First-principles data

BiCdInBr6 (bismuth cadmium indium bromide) (space group P-31c, #163)
functional: r2SCAN+rVV10
closest Cd–Br contact distance: 2.78 angstrom
closest Bi–Br contact distance: 2.87 angstrom
closest In–Br contact distance: 3.22 angstrom

Rb4AuO4 (space group I4/m)
functional: r²SCAN
closest Au–O contact distance: 1.99 angstrom
closest Rb–O contact distance: 2.67 angstrom

UO2(NO3)2·6H2O (space group Cmc21)
functional: r2SCAN+rVV10
closest H–O contact distance: 0.97 angstrom
closest N–O contact distance: 1.22 angstrom
closest U–O contact distance: 1.77 angstrom

Hf2TiAg intermetallic (space group P4/mmm, #123)
functional: r²SCAN
closest Hf–Ti contact distance: 2.97 angstrom
closest Hf–Ag contact distance: 3.01 angstrom